crystal, method, remark, log₁₀ of the tunnelling current density Jt at the breakdown voltage [A/cm²]
1e15 cm⁻³ doped Al3InP4 of thickness 1.05 µm, VASP (mBJ), an upper limit, -20
AlInAs2 film of thickness 0.5 µm and doping density 5 × 10^16 cm^-3, "band-to-band tunnelling in the simulated diode, from HSE06-matched PBE bands", -, -6.74